Computed values

gaseous As(NH2)2⁻, anion of: diamidoarsenic by ωB97M-V//ωB97X-D3(BJ) → ground-state spin multiplicity 1
gaseous Ta(OEt)⁺, cation of: ethoxotantalum by ωB97M-V//ωB97X-D3(BJ) (remark: a ground state's spin is unsure) → ground-state spin multiplicity 4
gaseous Ir(CO)4⁺, cation of: tetracarbonyliridium by ωB97M-V//ωB97X-D3(BJ) → ground-state spin multiplicity 1
gaseous Te(OMe)⁺, cation of: methoxotellurium by ωB97M-V//ωB97X-D3(BJ) → ground-state spin multiplicity 3